* Zn₅NiO₆ (C2/m, monoclinic), under +1.5% shear between [100] and [010]: HSE06 lowest zone-center optical phonon frequency (negative if imaginary) 136.7 cm-1
* K₄ZnSb₂ (R3̄m, rhombohedral): HSE06 (remark: without LO-TO splitting) highest-frequency Γ mode without LO–TO splitting 278 cm-1
* CdAl₄P₄Te (R3m, rhombohedral): PBEsol (remark: without LO-TO splitting) highest-frequency Γ mode without LO–TO splitting 442 cm-1
* Sr₃ZnGe₃Si₂ (P6̄2m, hexagonal): PBEsol+D3(BJ) DOS near EF (about ±0.2 eV) 0.375 states/eV per atom
* BeZn₃SSe₃ (P3m1, trigonal): r2SCAN effective mass of electrons 0.18 mₑ
* HfS₂ (C2/m, monoclinic): PET-OMAD-S (machine-learned potential) average lattice thermal conductivity at 300 K 3.725 W m⁻¹ K⁻¹, κl,avg (300 K, no isotope scattering) 3.738 W m⁻¹ K⁻¹
* tetragonal YNbO₄: PBE0 calculated band gap 6.23 eV; vs experiment: YNbO4 (C2/c): optical gap 4.3 eV (luminescence excitation spectrum)
* Ti₂Pt₃Ga (P4/mmm, tetragonal): HSE06 E_f -0.90 eV atom⁻¹
* In₃AlS₆ (Cm, monoclinic), under +1.2% shear between [100] and [010]: r2SCAN+D3(BJ) (remark: doubtful: the cells may differ in a second way, such as a distortion that only some of them made, so their differences needn't come from the stated change) strain energy per atom -0.381 meV per atom, tangential stress 0.120 GPa
* MgCd5Se4Te2 (P31m): B3PW91 calculated band gap 1.92 eV
* BaScLiSSe2 (Cmcm): LDA calculated band gap 1.06 eV
* Ir₂Au (I4/mmm, tetragonal): r2SCAN+SOC DOS near EF (about ±0.2 eV) 1.044 states/eV per atom, average electron speed at the Fermi level 3.385 10⁵ m/s
* In₃Al₂P₂As₃ (Imm2, orthorhombic), under +1.5% shear between [100] and [001]: PBEsol calculated lowest direct band-gap energy E_dir 0.656 eV
* CdSn3Se4 (P4/mmm), +3% shear strain between [100] and [001]: PET-OMat-S (machine-learned potential) strain energy per atom 0.987 meV per atom, tangential stress 0.392 GPa
* RbMgAsCl₆ (P312, trigonal): r2SCAN static dielectric constant 11.3
* MgZnSSe (P63mc), at 1 GPa: DD-r2SCANH calculated band gap 3.75 eV